Simulation summary

gas-phase reaction In(OMe)3 + H2S → In(OMe)2(SH) + MeOH | CCSD(T)//PBE0-D3(BJ) (remark: not checked against measurements) | ΔH(298 K) of reaction: -67.8 kJ/mol
gas-phase reaction SiI2(CH3)2 → SiI2CH2 + CH4 | PBE0-D3(BJ) (remark: not checked against measurements) | enthalpy change for the reaction at 298 K: 243.3 kJ/mol | ΔS_rxn (298 K, 1 bar): 142 J/(mol K)
one Au atom on free-standing graphene with a 21.8° tilt boundary of pentagons and heptagons, where it lands | r²SCAN+rVV10 | Bader partial charge of gold: -0.06 e | minimum Au–C distance: 2.18 Å
gaseous VCl3(SMe)⁻, triplet, anion of: trichloro(methanethiolato)vanadium | ωB97X-D3(BJ) | V–Cl interatomic distance (central atom to ligand): 2.248 Å | R_V–S: 2.271 Å | smallest Cl–V–Cl valence angle: 110 degrees | widest angle at vanadium between two V–Cl bonds: 112 degrees | Cl-V-S bond angle (min.): 104 degrees | largest angle subtended at V by Cl and S: 109 degrees
the 180° domain wall on (21-30) in wurtzite Al0.083Ga0.917N, an IDB* with a kink every 2½ cells, whose step moves those kinks, one random arrangement of 216 sites | LDA on r²SCAN+rVV10 geometries (remark: not checked against measurements) | domain wall energy per unit area: 381 mJ/m²
InGaZnO4 (amorphous, quench rate = 270 K/ps), In atom (bonded to 5 O; 2.66 Å from the defect) at interstitial H (charge +1; as a hydroxyl; nearest metals Zn at 2.5 Å, Zn at 2.5 Å, In at 2.7 Å, Ga at 3.0 Å and Ga at 3.0 Å) | HSE06 on r²SCAN geometries (remark: such values missed their lab check, which had only other elements; a learned potential made the glass) | C_Q (e²qQ/h) of ¹¹⁵In: 199 MHz
the gas-phase dissociation Zr(OEt)3⁻ → Zr(OEt)2⁻ + OEt | ωB97M-V//ωB97X-D3(BJ) (remark: not checked against measurements; a structure keeps a stray imaginary mode) | dissociation energy at 0 K: 4.71 eV
reaction H2* + F* → HF* + H* on Si-terminated C49-TiSi2(021) (axes a < c < b) | RPBE//rev-vdW-DF2 | activation energy Ea (reference: reactants adsorbed separately): 1.33 eV
two-atom system of uncharged Br and Hg in free space, lowest state found, referenced to the free atoms | scalar-relativistic LDA (remark: not checked against measurements) | two-body interaction energy at 0.35 Å separation: 9557.0 eV | two-body interaction energy at 0.4 Å separation: 6594.4 eV | two-body interaction energy at 0.45 Å separation: 4650.1 eV | two-body interaction energy at 0.5 Å separation: 3307.6 eV | two-body interaction energy at 0.6 Å separation: 1763.0 eV | two-body interaction energy at 0.7 Å separation: 1018.5 eV
O vacancy occupied by a single H atom in amorphous In-Ga-Zn-O (In:Ga:Zn = 1:3:2), charge: +1, H–Ga bond: 1.61 Å, H–Zn bond: 1.84 Å, nearest O to H: 2.51 Å | r²SCAN (remark: a learned potential made the glass; this method's wavenumbers just missed their lab check) | maximum harmonic vibrational wavenumber of H: 1697 cm^-1 | Bader net charge on hydrogen: -0.45 e
(11-28) twin in WC-type TaN | RPBE (remark: not checked against measurements) | work of separation: 3.47 J/m²
lone Ag atom on free-standing graphene with a triangular tetravacancy (central C and its three neighbours missing) singly H-terminated at its 6 rim sites, activated state for permeation through the membrane | r²SCAN+rVV10 | distance of the atom from the monolayer mid-plane: 0.04 Å | Bader partial charge of silver: 0.55 e | Ag magnetic moment (Hirshfeld): 0.04 Bohr magnetons | total magnetisation: 1 Bohr magnetons | minimum Ag–H distance: 2.08 Å | minimum Ag–C distance: 2.29 Å